Calculated properties

Au1 C2 Nb4 Zn1 (#187), neutral zinc-on-gold antisite defect (Zn_Au), 32-atom cell, from the pure elements; PET-MAD-S 1.6 (machine-learned potential); formation energy: 0.12 eV